Simulation summary

DD-r2SCAN run on ferroelectric orthorhombic hafnium(IV) oxide, C_O–N_O, in its lowest form at each charge (remark: not checked against measurements) finished: P_min (q = +3, EF at VBM), lowest principal value of the elastic dipole tensor Pij (P > 0 for expansion) = 2.1 eV, elastic dipole tensor, middle principal component, q = +3, EF at VBM, positive if the defect expands the lattice = 12.1 eV, P1 in the +3 charge state for EF = Ev (elastic dipole principal values ordered P1 ≥ P2 ≥ P3, positive for dilatation of the crystal) = 14.9 eV